Calculated properties

| formula | symmetry | case | theory | remark | electron effective mass [m₀] |
|---|---|---|---|---|---|
| Mg2ZnO3 | I4/mmm | -1% biaxial strain in the (100) plane | mBJ | - | 0.39 |
| ZrS2 | - | nanosheet, lattice fixed to that of SnS2 | MS2 | - | 0.51 |
| LaLiCdAs2 | P3m1 | +1.5% biaxial strain in the (0001) plane, other dimensions held | HSE06 hybrid DFT | - | 0.54 |
| TlIF6 | R-3m | - | DFT (PBEsol) | - | 1.35 |
| ordered Mo0.75W0.25Te2 | Imm2, no. 44 | uniaxial strain ε = -1.6% along [100] | r2SCAN+rVV10 | doubtful | 0.49 |
| pyrite-type MgO2 | - | - | vdW-DF-C09 | doubtful | 1.98 |
| ordered Cs2Na0.5Li0.5BP2 | Cm, no. 8 | - | r2SCAN meta-GGA | - | 0.56 |
| BaCu2O2 | I41/amd | - | WC | - | 0.34 |
| CS2 | P42/mnm, no. 136 | +2.25% (001) biaxial strain | mBEEF | - | 1.77 |
| ordered AlP0.75Sb0.25 | P-4m2, no. 115 | lattice fixed to that of Al4As3Sb | BEEF-vdW | - | 0.18 |
| Ti2Ba3O7 | Imm2, no. 44 | -3% (010) biaxial strain | SG4 | - | 0.58 |
| MnGeF6 | P-1 | - | HSEsol | - | 0.57 |